DFT results

L10 CoPt [P4/mmm], spins alternating (100) planes / rSCAN (remark: doubtful: it includes the strain energy of another functional's geometry) / ΔE vs. the FM-initialized calculation: 63.38 meV per Co atom